First-principles data

| formula | space group | functional | remark | result |
|---|---|---|---|---|
| Mg2IrAu | P4/mmm | r²SCAN | - | Ir-5d N(EF) per eV per Ir atom 0.47; Au-5d N(EF) per eV per Au atom 0.095 |
| CaFeVP4O14 | P1, triclinic | r2SCAN+U | - | V-site Vzz 7.37 ×10²¹ V/m²; η of the EFG at V 0.71; absolute value of eQV_zz/h at the vanadium nucleus 9.27 MHz; highest zero-field quadrupole resonance frequency of the V nuclei 1.88 MHz |
| stannite-type FeCu2GeSe4 | - | r²SCAN | - | linear pressure coefficient of Eg 7.2 meV/GPa; calculated band gap volume deformation potential -0.49 eV; calculated V(∂Eg^dir/∂V) -1.39 eV; d ln M/d ln V 0.18; B 68.1 GPa |
| AuIrLa2 | R-3m, rhombohedral | r²SCAN | - | La-5d N(EF) per eV per La atom 0.45; La-4f N(EF) per eV per La atom 0.051; Ir-5d N(EF) per eV per Ir atom 0.078; Au-5d N(EF) per eV per Au atom 0.025 |
| Na2HfGe2O7 | P-1 | HSE | - | calculated min. direct gap 5.59 eV; calculated band gap with SOC 5.59 eV; calculated lowest direct energy gap with spin–orbit effects 5.59 eV |
| PtIr2Mg3Y2La | Amm2, orthorhombic | r²SCAN | - | reflectance at a wavelength of 450 nm 56 %; reflectance at a wavelength of 550 nm 54 %; reflectance at a wavelength of 633 nm 58 %; reflectance at a wavelength of 650 nm 58 % |
| CsLiTe2 | I-42d | r2SCAN+rVV10 | - | energy width ΔE of the hyperbolic window 1.44 eV; mean ε2 over 800–2500 nm (interband only, no Drude term) 0.38 |
| Sr2AgAu3Zn4 | P-4m2 | r²SCAN | metallic, and in good metals electrons carry most of the heat | bulk/shear modulus ratio 6.16; longitudinal sound velocity 3.12 km/s; S-wave velocity VS 1.14 km/s; Debye-averaged speed of sound 1.29 km/s; Debye temperature 139 K; lower limit of lattice thermal conductivity 0.39 W/m·K |
| Gd11Ir3Br15 | P63/m | r2SCAN+rVV10 | - | net magnetization 0.00 Bohr magnetons per atom |
| TbRbGeBr6 | P312, trigonal | r2SCAN+rVV10 | - | shortest Ge–Br distance 2.80 Å; shortest Tb–Br distance 2.80 Å; shortest Rb–Br distance 3.36 Å |
| PaOS | P4/nmm, tetragonal | r²SCAN | - | conduction-band effective mass 5.30 m0 |
| CdHgLi2F6 | Cm, monoclinic | HSE | - | calculated band gap 4.48 eV |
| OsNpPN | P4/nmm, tetragonal | r²SCAN | - | interband ε2 at 3 eV 12; interband ε2 at 5 eV 7.9 |
| AgYSe2 | Cm, monoclinic | r²SCAN | - | calculated band gap 1.06 eV |
| La2PtCuGe4 | Amm2 | r²SCAN | - | La 5d PDOS per atom integrated over occupied states 2.1; occupied La 5d band centre relative to EF -2.72 eV; La 4f PDOS per atom integrated over occupied states 0.2; occupied La 4f band centre relative to EF -1.81 eV; Pt 5d PDOS per atom integrated over occupied states 8.9; occupied Pt 5d band centre relative to EF -4.20 eV |
| NaCl-type ScAs | - | r²SCAN | - | C11 205 GPa; C12 35.7 GPa; C44 49.3 GPa |